Calculated properties

hexagonal Y3Mg3PtCuAu in P-6; r²SCAN; calculated Eg 0.0 eV
orthorhombic YPtAl4 in Cmcm; r²SCAN; single-crystal elastic constant C44 49.5 GPa; single-crystal elastic constant C55 75.2 GPa; single-crystal elastic constant C66 62.1 GPa
triclinic VTeSe4 in P-1; r2SCAN+rVV10; DOS at EF with SOC 0.23 per eV per atom
orthorhombic LiRhGeO4 in Imma; r²SCAN; m*h,b 9.1 mₑ; hole effective mass along [100] 9.6 mₑ
orthorhombic C8H12N2S2Zn2 in Cmc21; r2SCAN+rVV10; formation energy -0.2 eV per atom
monoclinic K2PuBr2Cl4 in C2/m; r2SCAN+rVV10; V/N 31 Å³/atom
tetragonal YbFeRhGe2 in I-4m2; r²SCAN; magnitude of e²qQ/h at the Ge site 27.0 MHz; position of the highest-frequency peak in the germanium NQR spectrum 4.26 MHz
rhombohedral RbBe2CrF8 in R-3; r2SCAN+U; density of states effective mass for electrons 36 mₑ; Nc at 300 K 5.5e+21 cm^-3; ΔE to next CB (same spin) 0.00 eV; exchange splitting between the conduction band minima of the two spin channels 0.83 eV; density of states effective mass of holes 24 mₑ; effective density of states for holes at T = 300 K 2.9e+21 cm^-3
triclinic SbI2F6 in P-1; r2SCAN+rVV10; number of electrons in occupied 2p states per F atom 5.6; barycentre of the filled part of the F 2p band referenced to the valence band edge Ev -4.14 eV
rhombohedral HgRhF6 in R-3; r²SCAN; valence-band separation Ev1 − Ev2 within the VBM spin channel 0.00 eV
orthorhombic Y3Al11 in Immm; r²SCAN; ρλ product along the least favorable axis 24.6 ×10⁻¹⁶ Ω m²
monoclinic NaVF6 in C2/m; r²SCAN; E above hull 0.0 meV per atom; cohesion energy 4.41 eV per atom; crystallographic density Dx 2.51 g/cc